{"formula": "AgNbS3", "sg": "Cmcm", "xc": "r2SCAN", "formation enthalpy [eV/atom]": -0.80}
{"formula": "BiGeSbTe4", "sg": "C2/m", "case": "two-dimensional crystal, thickness 1 layer", "xc": "LDA", "remark": "doubtful: it includes the strain energy of another functional's geometry", "formation enthalpy [eV/atom]": -0.10}